First-principles data

r2SCAN with a full core hole run on a-InGaZnO4 obtained at a quenching rate of 270 K ps⁻¹, O atom (neighbours Ga at 1.82 Å (which has 4 O), Ga at 1.87 Å (5 O), In at 2.17 Å (6 O)), 1 eV broadening applied, energies calibrated with the experimental ZnO peak, for defect-free quenched realization 2 after reorganising to a lower-energy structure (remark: such values missed their lab check; a learned potential made the glass) finished: photon energy at which the O K-edge absorption cross section first reaches 0.25 Mb = 532.40 eV, O K-edge XAS centroid (528–548 eV) = 538.42 eV, energy of the 1st of 2 peaks in the oxygen K-edge X-ray absorption spectrum = 535.2 eV, absorption peak position E_peak at the O K edge (peak 2 of 2) = 542.9 eV